{"formula": "Al₂Mg", "sg": "Immm", "xc": "linear response in PBEsol", "electron-phonon mass enhancement parameter λ": 0.49}
{"formula": "LiMoN2", "sg": "R3m", "xc": "DFT (r2SCAN)", "remark": "the magnetic order is undecided", "maximum atomic magnetic moment μ_max [Bohr magnetons]": 0.10, "μ0M [T]": 0.08, "absolute value of the spin polarization at EF [%]": 29, "energy by which FM order is favored over the best competing order [meV per magnetic atom]": 3}
{"formula": "NaAlBr4", "sg": "I-42m", "xc": "r2SCAN+rVV10", "atomic volume [Å3/atom]": 32.0}
{"formula": "NRbSc₂Te₂", "sg": "P4/mmm", "xc": "DFT (r2SCAN)", "formation energy per atom [eV atom⁻¹]": -1.53}